DFT results

Task: estimate the DFT (r2SCAN) result for As5Nb3Ta2 [C2/m].
Answer: mean atomic volume 18.8 Å³ per atom

Task: estimate the rSCAN result for Hg2LiSi2 [P4/mbm] (cell parameters taken from LiRh2Si2).
Answer: calculated energy band gap 0.00 eV

Task: estimate the rev-vdW-DF2 result for TaMoS2Se2 [P3m1].
Answer: formation enthalpy -0.91 eV per atom

Q: What does DFT (r2SCAN) give for CFKO3Zn [P-6m2] (cell parameters taken from KCdCO3F) (remark: doubtful)?
A: The hole conductivity effective mass (directional harmonic mean) is 2.644 mₑ.

Task: estimate the PBEsol+D3(BJ) result for AlAsO3 [R3m].
Answer: Θ_D (elastic) 549.5 K

Q: What does DFT-PBEsol give for ScInN2 [P3m1]?
A: The cell length a is 3.242 Å, the cell length c is 15.66 Å, the theoretical density is 6.563 g/cm^3 and the avg. NN distance r_NN is 2.267 Å.

Q: What does DFT-PBE give for C3Si6Sn [Cm] (P = 6 GPa)?
A: The calculated energy band gap is 0.00 eV.

Task: estimate the DFT-PBE result for B4Cr4Y [Ccce].
Answer: maximum local spin moment 1.090 Bohr magnetons

Task: estimate the DFT-PBEsol result for AuF6GaRb2 [Fm-3m].
Answer: formation enthalpy -2.22 eV per atom

Task: estimate the MACE-MPA-0 (machine-learned potential) result for Ba4O6Pd [R-3c] (+0.8% (10-10) biaxial strain).
Answer: mean atomic volume 18.3 Å³ per atom

Q: What does PET-OMat-S (machine-learned potential) give for Ta8Nb2C5 [C2/m] (+4.5% uniaxial strain along [100])?
A: The energy relative to the unstrained structure is 20.97 meV atom⁻¹ and the σ (uniaxial, tension positive) is 7.997 GPa.

Q: What does HSE06@PBE give for Ba3ZrHf2O9 [P-3m1]?
A: The calculated smallest valence-to-conduction band gap at the same k-point is 5.425 eV.

Q: What does DFT-PBE give for BeCd2MgTe4 [Cm]?
A: The Be-site bond length averaged over the 4 nearest neighbours is 2.539 Å.

Task: estimate the PBE+U result for Ni6O16Sr4W [Fmm2].
Answer: magnetic moment 0.00 Bohr magnetons per atom

Q: What does vdW-DF2 give for Ge2SiSn [R3m]?
A: The mean atomic volume is 28.8 Å³ per atom.

Q: What does DFT (r2SCAN) give for Sn3SSeTe [P3m1]?
A: The arithmetic mean of the Voigt and Reuss shear moduli is 18.21 GPa, the E_Hill is 46.27 GPa, the C11 is 81.42 GPa, the C12 is 24.29 GPa and the C13 is 23.53 GPa.